Relaxed structures from a DFT study of one He atom in amorphous TiSi2O6

They can include metastable forms, forms that only their symmetry keeps from distorting, and reference structures, such as a clean host or a free molecule. Many lattices were held, and may come from another functional. Learned potentials proposed many of the starting structures, and made any amorphous part.

A cell of the film with one added He (1 He, 72 O, 24 Si and 12 Ti atoms), relaxed in r2SCAN+rVV10:
109
Lattice="11.7657 0.1765 -0.2044 0.1759 11.9293 0.0032 -0.2019 0.0015 11.8138" pbc="T T T"
O 9.025 7.479 0.321
O 11.733 0.539 0.433
Si 7.572 8.286 0.418
O 7.057 2.158 0.506
O 10.179 10.546 0.546
O 3.541 2.411 0.753
O 9.749 2.575 0.882
Si 4.779 7.42 1.06
O 6.406 7.413 1.102
O 7.581 9.729 1.145
O 4.252 8.947 1.163
Ti 11.564 2.152 1.268
Ti 2.908 10.124 1.375
Si 8.352 2.09 1.483
Ti 8.935 10.694 1.805
O 8.372 0.468 1.887
O 2.63 4.562 2.048
O 1.452 9.26 2.044
Si 2.858 2.946 2.113
O 1.428 2.273 2.339
O 4.225 6.616 2.328
O 3.53 11.44 2.449
O 8.035 2.917 2.843
O 11.073 8.269 2.918
O 10.93 1.595 3.049
Si 2.945 5.849 2.952
O 1.66 6.831 3.049
O 3.983 2.641 3.245
Si 0.933 8.26 3.201
O 8.997 9.789 3.577
O 6.235 10.902 3.622
O 8.835 7.175 3.883
Si 9.887 8.396 4.007
Ti 4.443 11.227 3.972
Si 7.809 2.361 4.34
O 6.292 1.84 4.421
O 3.344 5.404 4.446
Si 10.503 1.164 4.517
Si 4.719 2.184 4.602
O 8.852 1.153 4.659
O 1.2 8.945 4.662
O 3.889 9.683 4.655
Ti 7.387 10.13 4.692
O 11.105 11.514 4.805
O 5.96 5.648 4.852
O 4.07 0.757 5.047
Ti 7.383 6.794 4.979
O 6.792 8.496 5.142
O 8.084 3.556 5.409
Si 4.564 5.028 5.434
O 10.465 8.755 5.488
O 4.636 3.421 5.639
O 11.058 2.04 5.782
Ti 0.119 9.972 5.821
Ti 2.954 9.318 6.194
O 7.401 11.039 6.229
O 8.283 6.25 6.416
O 1.686 10.586 6.471
O 2.465 7.652 6.753
Ti 8.533 4.498 6.86
O 4.197 5.665 6.868
O 10.316 4.26 7.239
O 1.56 5.248 7.392
O 4.181 9.75 7.426
Si 2.827 6.26 7.504
O 8.573 9.081 7.476
Ti 10.933 2.234 7.603
O 10.943 6.866 7.569
He 3.577 1.785 7.736
O 11.484 9.883 7.682
Si 7.753 10.461 7.716
Ti 10.228 8.46 7.885
O 11.406 0.545 8.074
O 7.277 4.39 8.14
Ti -0.04 5.114 8.231
O 9.258 2.114 8.336
O 8.651 11.551 8.479
O 6.457 10.175 8.579
O 0.332 3.017 8.937
Si 4.92 9.856 8.856
Si 0.28 10.899 8.909
O 3.14 6.501 9.072
O 1.874 10.89 9.081
Si 8.561 1.006 9.308
Si 7.065 5.202 9.526
O 5.734 6.097 9.492
O 9.931 8.251 9.672
O 4.691 8.507 9.692
O 7.124 1.582 9.752
O 8.392 6.127 9.75
O 4.372 11.079 9.756
Si 4.429 6.939 9.927
O 0.211 5.193 10.032
O 11.399 10.787 10.155
Si 2.882 11.494 10.193
O 2.634 1.159 10.321
Si 0.752 3.683 10.428
O 4.861 2.594 10.507
O 2.389 3.705 10.461
Si 8.728 7.537 10.471
O 9.41 0.658 10.642
O 7.326 8.431 10.589
O 6.988 4.111 10.699
Si 6.441 2.593 10.824
Si 3.32 2.479 10.967
Si 10.687 11.621 11.34
O 4.104 6.72 11.498
O 2.433 10.824 11.588
O 0.139 3.017 11.735

A cell of the film with one added He (1 He, 72 O, 24 Si and 12 Ti atoms), relaxed in r2SCAN+rVV10:
109
Lattice="11.7657 0.1765 -0.2044 0.1759 11.9293 0.0032 -0.2019 0.0015 11.8138" pbc="T T T"
O 9.015 7.486 0.321
O 11.734 0.538 0.436
Si 7.565 8.302 0.405
O 7.06 2.145 0.508
O 10.183 10.541 0.547
He 11.765 6.53 0.558
O 3.539 2.415 0.751
O 9.75 2.579 0.882
Si 4.768 7.433 1.059
O 6.395 7.431 1.083
O 7.575 9.745 1.132
O 4.237 8.957 1.168
Ti 11.564 2.154 1.265
Ti 2.892 10.135 1.379
Si 8.355 2.089 1.485
Ti 8.936 10.693 1.802
O 8.384 0.469 1.892
O 2.635 4.572 2.046
O 1.439 9.265 2.047
Si 2.858 2.955 2.111
O 1.425 2.287 2.335
O 4.232 6.625 2.333
O 3.518 11.446 2.455
O 8.033 2.92 2.841
O 11.072 8.259 2.924
O 10.931 1.598 3.048
Si 2.951 5.856 2.955
O 1.67 6.84 3.06
O 3.979 2.647 3.247
Si 0.93 8.262 3.206
O 8.991 9.781 3.57
O 6.228 10.905 3.624
O 8.832 7.168 3.886
Si 9.883 8.391 4.008
Ti 4.436 11.23 3.975
Si 7.806 2.367 4.34
O 6.288 1.848 4.423
O 3.349 5.404 4.447
Si 10.5 1.166 4.515
Si 4.714 2.188 4.604
O 8.85 1.161 4.66
O 1.192 8.95 4.666
O 3.882 9.688 4.66
Ti 7.384 10.125 4.687
O 11.096 11.514 4.801
O 5.963 5.641 4.856
O 4.067 0.761 5.05
Ti 7.383 6.79 4.983
O 6.788 8.493 5.14
O 8.082 3.563 5.408
Si 4.565 5.027 5.439
O 10.455 8.758 5.489
O 4.628 3.42 5.648
O 11.06 2.039 5.781
Ti 0.11 9.975 5.822
Ti 2.945 9.321 6.197
O 7.42 11.03 6.225
O 8.283 6.251 6.423
O 1.677 10.59 6.472
O 2.46 7.654 6.754
Ti 8.53 4.499 6.864
O 4.2 5.674 6.869
O 10.313 4.255 7.24
O 1.564 5.245 7.383
O 4.17 9.753 7.431
Si 2.825 6.262 7.502
O 8.569 9.069 7.489
Ti 10.932 2.229 7.601
O 10.947 6.862 7.559
O 11.483 9.878 7.684
Si 7.758 10.456 7.717
Ti 10.229 8.453 7.886
O 11.402 0.539 8.071
O 7.272 4.392 8.142
Ti -0.037 5.109 8.22
O 9.257 2.11 8.339
O 8.657 11.543 8.481
O 6.451 10.185 8.568
O 0.337 3.008 8.929
Si 4.92 9.852 8.856
Si 0.28 10.895 8.909
O 3.134 6.499 9.072
O 1.875 10.89 9.082
Si 8.563 1 9.309
Si 7.065 5.194 9.534
O 5.724 6.075 9.518
O 9.943 8.238 9.675
O 4.705 8.494 9.681
O 7.123 1.569 9.753
O 8.388 6.127 9.754
O 4.371 11.063 9.771
Si 4.422 6.932 9.931
O 0.212 5.186 10.019
O 11.401 10.785 10.156
Si 2.883 11.494 10.194
O 2.648 1.161 10.308
Si 0.754 3.677 10.419
O 4.868 2.6 10.509
O 2.392 3.705 10.456
Si 8.729 7.538 10.47
O 9.411 0.655 10.644
O 7.335 8.445 10.575
O 7.01 4.097 10.702
Si 6.448 2.585 10.826
Si 3.325 2.482 10.964
Si 10.689 11.618 11.342
O 4.081 6.732 11.501
O 2.422 10.836 11.592
O 0.139 3.012 11.725

A cell of the film with one added He (1 He, 72 O, 24 Si and 12 Ti atoms), relaxed in r2SCAN+rVV10:
109
Lattice="11.7657 0.1765 -0.2044 0.1759 11.9293 0.0032 -0.2019 0.0015 11.8138" pbc="T T T"
O 9.007 7.473 0.315
Si 7.563 8.298 0.397
O 11.726 0.533 0.451
O 7.054 2.131 0.518
O 10.182 10.53 0.561
O 3.532 2.4 0.761
O 9.744 2.572 0.897
Si 4.76 7.436 1.065
O 6.386 7.43 1.067
O 7.574 9.736 1.133
O 4.228 8.959 1.196
Ti 11.557 2.149 1.28
Ti 2.885 10.139 1.399
Si 8.349 2.079 1.496
Ti 8.932 10.683 1.81
O 8.383 0.459 1.905
Si 2.855 2.944 2.121
O 2.637 4.562 2.055
O 1.428 9.278 2.069
O 1.421 2.279 2.348
O 4.237 6.614 2.335
O 3.515 11.454 2.468
O 8.02 2.911 2.85
O 11.069 8.248 2.938
Si 2.952 5.851 2.957
O 1.671 6.839 3.046
O 10.926 1.599 3.065
Si 0.927 8.258 3.216
O 3.975 2.635 3.258
O 8.988 9.77 3.577
O 6.223 10.901 3.637
O 8.827 7.157 3.899
Si 9.877 8.38 4.02
Ti 4.431 11.226 3.988
O 6.282 1.847 4.445
Si 7.799 2.364 4.352
Si 10.493 1.163 4.529
O 3.343 5.409 4.453
Si 4.706 2.182 4.62
O 8.843 1.159 4.671
O 1.185 8.933 4.684
O 3.868 9.68 4.661
Ti 7.383 10.119 4.694
O 11.088 11.509 4.809
O 5.957 5.635 4.868
Ti 7.376 6.784 4.996
O 4.063 0.753 5.067
O 6.784 8.489 5.152
O 8.081 3.565 5.414
Si 4.556 5.025 5.448
O 10.443 8.751 5.503
O 4.611 3.418 5.658
O 11.051 2.03 5.799
Ti 0.102 9.972 5.833
Ti 2.932 9.314 6.199
O 7.442 11.024 6.229
O 8.275 6.249 6.437
O 1.666 10.588 6.478
O 2.45 7.65 6.772
Ti 8.52 4.496 6.875
O 4.191 5.672 6.878
O 10.3 4.247 7.261
O 1.555 5.235 7.393
O 4.157 9.757 7.428
Si 2.814 6.255 7.514
O 8.556 9.052 7.508
Ti 10.921 2.222 7.619
O 10.945 6.851 7.559
O 11.475 9.872 7.693
Si 7.758 10.446 7.725
Ti 10.224 8.442 7.882
O 11.396 0.533 8.087
O 7.252 4.384 8.144
Ti -0.045 5.101 8.235
O 9.246 2.098 8.357
O 8.66 11.525 8.499
O 6.436 10.197 8.559
O 0.328 3.002 8.945
Si 4.912 9.843 8.851
Si 0.271 10.888 8.921
O 3.122 6.483 9.084
O 1.867 10.879 9.095
Si 8.555 0.983 9.325
Si 7.057 5.178 9.543
O 5.708 6.045 9.552
O 8.374 6.121 9.748
O 9.948 8.22 9.673
O 4.715 8.472 9.655
O 7.109 1.544 9.764
O 4.361 11.037 9.787
Si 4.412 6.92 9.938
O 0.206 5.182 10.035
O 11.393 10.779 10.168
Si 2.877 11.483 10.207
O 2.655 1.152 10.309
Si 0.747 3.672 10.434
O 4.866 2.604 10.523
O 2.385 3.695 10.47
Si 8.727 7.531 10.463
O 7.339 8.449 10.567
O 9.402 0.646 10.662
O 7.028 4.074 10.705
Si 6.446 2.57 10.835
He 1.218 8.023 10.868
Si 3.322 2.474 10.973
Si 10.684 11.611 11.356
O 4.055 6.751 11.507
O 2.415 10.84 11.61
O 0.132 3.007 11.741

A cell of the film with one added He (1 He, 72 O, 24 Si and 12 Ti atoms), relaxed in r2SCAN+rVV10:
109
Lattice="11.7657 0.1765 -0.2044 0.1759 11.9293 0.0032 -0.2019 0.0015 11.8138" pbc="T T T"
O 9.018 7.486 0.327
O 11.731 0.534 0.437
Si 7.565 8.297 0.414
O 7.058 2.151 0.508
O 10.177 10.54 0.543
O 3.531 2.406 0.747
O 9.749 2.577 0.883
Si 4.77 7.426 1.059
O 6.398 7.426 1.096
O 7.574 9.741 1.138
O 4.236 8.95 1.16
Ti 11.562 2.15 1.268
Ti 2.894 10.131 1.372
Si 8.353 2.089 1.484
He 11.046 5.61 1.474
Ti 8.934 10.693 1.802
O 8.379 0.468 1.889
O 2.631 4.566 2.041
O 1.44 9.264 2.039
Si 2.855 2.949 2.108
O 1.423 2.281 2.34
O 4.226 6.621 2.33
O 3.519 11.441 2.45
O 8.032 2.918 2.843
Si 2.943 5.852 2.948
O 11.068 8.266 2.916
O 10.927 1.593 3.049
O 1.659 6.834 3.041
O 3.981 2.645 3.24
Si 0.928 8.262 3.197
O 8.991 9.784 3.573
O 6.227 10.904 3.623
O 8.83 7.169 3.881
Si 9.881 8.392 4.005
Ti 4.434 11.228 3.972
Si 7.804 2.363 4.341
O 6.286 1.846 4.423
O 3.339 5.405 4.443
Si 10.498 1.163 4.516
Si 4.712 2.187 4.6
O 8.847 1.157 4.66
O 1.194 8.945 4.659
O 3.884 9.685 4.658
Ti 7.382 10.126 4.688
O 11.097 11.511 4.803
O 5.955 5.644 4.85
O 4.062 0.761 5.044
Ti 7.379 6.79 4.977
O 6.787 8.493 5.138
O 8.08 3.559 5.408
Si 4.558 5.028 5.432
O 10.46 8.753 5.485
O 4.623 3.421 5.641
O 11.056 2.038 5.781
Ti 0.112 9.969 5.818
Ti 2.947 9.316 6.195
O 7.409 11.032 6.226
O 8.278 6.251 6.416
O 1.679 10.585 6.469
O 2.455 7.652 6.754
Ti 8.531 4.5 6.86
O 4.192 5.67 6.865
O 10.313 4.258 7.239
O 1.558 5.247 7.393
O 4.174 9.744 7.429
Si 2.822 6.261 7.503
O 8.571 9.074 7.482
Ti 10.931 2.231 7.602
O 10.941 6.863 7.569
O 11.482 9.88 7.682
Si 7.754 10.456 7.715
Ti 10.227 8.457 7.89
O 11.405 0.543 8.073
O 7.279 4.392 8.143
Ti -0.042 5.11 8.232
O 9.256 2.11 8.337
O 8.651 11.546 8.48
O 6.453 10.174 8.572
O 0.331 3.015 8.934
Si 4.92 9.85 8.856
Si 0.28 10.897 8.907
O 3.138 6.5 9.071
O 1.875 10.888 9.078
Si 8.56 1.002 9.308
Si 7.067 5.199 9.532
O 5.731 6.086 9.502
O 9.934 8.248 9.678
O 4.698 8.5 9.691
O 7.123 1.576 9.754
O 8.392 6.128 9.758
O 4.373 11.07 9.76
Si 4.426 6.934 9.93
O 0.206 5.189 10.033
O 11.401 10.786 10.154
Si 2.884 11.496 10.187
O 2.645 1.164 10.297
Si 0.751 3.679 10.425
O 4.865 2.6 10.509
O 2.389 3.707 10.458
Si 8.728 7.539 10.476
O 9.41 0.655 10.642
O 7.328 8.437 10.585
O 7 4.105 10.703
Si 6.444 2.59 10.826
Si 3.321 2.481 10.961
Si 10.687 11.617 11.34
O 4.095 6.721 11.5
O 2.428 10.84 11.587
O 0.14 3.006 11.73

A cell of the film with one added He (1 He, 72 O, 24 Si and 12 Ti atoms), relaxed in r2SCAN+rVV10:
109
Lattice="11.7657 0.1765 -0.2044 0.1759 11.9293 0.0032 -0.2019 0.0015 11.8138" pbc="T T T"
O 9.038 7.458 0.319
O 11.75 0.518 0.442
Si 7.587 8.271 0.412
O 7.078 2.125 0.516
O 10.21 10.512 0.564
O 3.547 2.374 0.752
O 9.769 2.554 0.892
Si 4.787 7.404 1.058
O 6.415 7.404 1.092
O 7.602 9.712 1.143
O 4.251 8.928 1.15
Ti 11.582 2.13 1.278
Ti 2.914 10.111 1.382
Si 8.373 2.062 1.493
Ti 8.959 10.666 1.814
O 8.402 0.441 1.896
O 2.663 4.542 2.042
Si 2.877 2.923 2.114
O 1.461 9.244 2.052
O 4.245 6.606 2.336
O 1.444 2.261 2.351
O 3.542 11.416 2.465
O 8.05 2.889 2.851
O 11.089 8.241 2.929
Si 2.966 5.829 2.95
O 1.679 6.809 3.044
O 10.948 1.572 3.061
O 4.002 2.612 3.247
Si 0.948 8.237 3.206
O 9.012 9.761 3.587
O 6.248 10.879 3.629
O 8.85 7.146 3.892
Si 9.902 8.368 4.018
Ti 4.457 11.202 3.986
Si 7.824 2.336 4.35
O 6.306 1.819 4.434
O 3.358 5.381 4.445
Si 10.518 1.137 4.527
Si 4.731 2.159 4.61
O 8.866 1.129 4.668
O 1.214 8.917 4.67
O 3.905 9.657 4.668
Ti 7.401 10.104 4.699
O 11.118 11.486 4.811
O 5.974 5.619 4.855
Ti 7.396 6.767 4.984
O 4.085 0.733 5.061
O 6.803 8.47 5.144
O 8.102 3.534 5.415
Si 4.576 5.003 5.436
O 10.48 8.725 5.5
O 4.639 3.396 5.646
O 11.072 2.009 5.797
Ti 0.136 9.946 5.828
Ti 2.969 9.292 6.205
O 7.414 11.013 6.236
O 8.295 6.228 6.424
O 1.701 10.563 6.477
O 2.473 7.63 6.766
Ti 8.551 4.477 6.866
O 4.209 5.646 6.867
O 10.331 4.231 7.251
O 1.575 5.22 7.394
O 4.193 9.724 7.439
Si 2.839 6.234 7.508
O 8.582 9.053 7.478
Ti 10.95 2.205 7.618
O 10.959 6.838 7.572
O 11.501 9.857 7.689
Si 7.768 10.434 7.723
Ti 10.242 8.433 7.878
O 11.43 0.518 8.089
O 7.297 4.362 8.146
Ti -0.023 5.087 8.238
O 9.28 2.083 8.36
O 8.671 11.52 8.486
O 6.47 10.154 8.586
O 0.35 2.993 8.948
Si 4.938 9.822 8.868
Si 0.299 10.869 8.919
O 3.156 6.466 9.077
O 1.895 10.856 9.092
Si 8.578 0.971 9.322
Si 7.089 5.168 9.536
O 5.747 6.048 9.514
O 9.95 8.228 9.668
O 4.72 8.464 9.691
O 7.138 1.544 9.763
O 8.409 6.106 9.751
O 4.389 11.033 9.783
Si 4.444 6.899 9.935
O 0.23 5.171 10.039
O 11.419 10.76 10.166
Si 2.901 11.473 10.2
O 2.672 1.143 10.293
Si 0.771 3.662 10.437
O 4.887 2.587 10.52
O 2.409 3.686 10.469
Si 8.746 7.518 10.468
O 7.348 8.418 10.583
O 9.419 0.618 10.659
O 7.034 4.075 10.707
Si 6.467 2.565 10.834
He 1.248 8.041 10.891
Si 3.342 2.459 10.966
Si 10.707 11.591 11.354
O 4.108 6.689 11.505
O 2.438 10.837 11.606
O 0.16 2.994 11.744

A cell of the film with one added He (1 He, 72 O, 24 Si and 12 Ti atoms), relaxed in r2SCAN+rVV10:
109
Lattice="11.7657 0.1765 -0.2044 0.1759 11.9293 0.0032 -0.2019 0.0015 11.8138" pbc="T T T"
O 8.987 7.494 0.305
O 11.713 0.548 0.424
Si 7.538 8.31 0.395
O 7.044 2.141 0.498
O 10.17 10.544 0.532
O 3.497 2.391 0.725
O 9.731 2.586 0.871
Si 4.736 7.464 1.037
O 6.363 7.45 1.08
O 4.218 8.995 1.112
O 7.559 9.755 1.117
Ti 11.543 2.163 1.254
Ti 2.862 10.153 1.353
Si 8.339 2.089 1.475
He 5.928 4.552 1.665
Ti 8.925 10.695 1.789
O 8.374 0.469 1.883
O 2.647 4.58 2.003
O 1.424 9.255 2.019
Si 2.839 2.959 2.085
O 1.398 2.316 2.33
O 4.173 6.686 2.317
O 3.478 11.454 2.446
O 8.016 2.918 2.832
Si 2.916 5.868 2.922
O 11.037 8.279 2.898
O 10.91 1.599 3.036
O 1.608 6.821 3.025
O 3.963 2.643 3.217
Si 0.899 8.26 3.179
O 8.963 9.788 3.562
O 6.195 10.913 3.605
O 8.807 7.173 3.871
Si 9.855 8.398 3.993
Ti 4.405 11.237 3.96
Si 7.783 2.367 4.33
O 6.265 1.851 4.409
O 3.316 5.415 4.413
Si 10.478 1.167 4.503
O 8.827 1.161 4.65
Si 4.69 2.193 4.581
O 1.169 8.945 4.639
O 3.86 9.689 4.645
Ti 7.353 10.138 4.671
O 5.931 5.652 4.823
O 11.075 11.514 4.785
O 4.039 0.769 5.034
Ti 7.353 6.799 4.965
O 6.762 8.504 5.122
O 8.056 3.564 5.397
Si 4.533 5.038 5.405
O 10.437 8.755 5.472
O 4.598 3.432 5.617
O 11.037 2.04 5.769
Ti 0.093 9.973 5.8
Ti 2.929 9.328 6.185
O 7.385 11.044 6.209
O 8.246 6.254 6.406
O 1.657 10.593 6.449
O 2.436 7.665 6.75
Ti 8.506 4.504 6.85
O 4.169 5.682 6.838
O 10.289 4.263 7.226
O 1.532 5.255 7.365
O 4.156 9.77 7.411
Si 2.799 6.266 7.485
O 8.545 9.082 7.458
Ti 10.911 2.236 7.589
O 10.912 6.869 7.553
O 11.461 9.886 7.665
Si 7.733 10.466 7.697
Ti 10.201 8.465 7.866
O 11.387 0.549 8.062
O 7.256 4.39 8.134
Ti -0.064 5.118 8.211
O 9.237 2.116 8.328
O 8.636 11.55 8.463
O 6.433 10.19 8.557
Si 4.903 9.851 8.84
O 0.313 3.022 8.917
Si 0.262 10.901 8.892
O 3.114 6.485 9.056
O 1.858 10.89 9.061
Si 8.542 1.004 9.296
Si 7.05 5.192 9.527
O 5.701 6.059 9.515
O 4.687 8.481 9.642
O 7.101 1.571 9.741
O 8.364 6.138 9.738
O 9.902 8.261 9.655
O 4.351 11.049 9.769
Si 4.401 6.925 9.914
O 0.192 5.199 10.011
O 11.386 10.793 10.141
O 2.647 1.175 10.249
Si 2.864 11.505 10.171
Si 0.733 3.688 10.408
O 2.37 3.714 10.443
O 4.854 2.625 10.507
Si 8.698 7.551 10.453
O 9.391 0.658 10.63
O 7.298 8.449 10.565
O 7.013 4.096 10.697
Si 6.435 2.589 10.818
Si 3.306 2.488 10.939
Si 10.673 11.624 11.328
O 4.058 6.744 11.486
O 2.385 10.885 11.579
O 0.119 3.018 11.712
